Calculated properties

When a (100)-oriented Sc2BiO surface in P4/nmm (10.5 Å film) is calculated with hybrid DFT (HSE06), the calculated electronic band gap is 0.0 eV.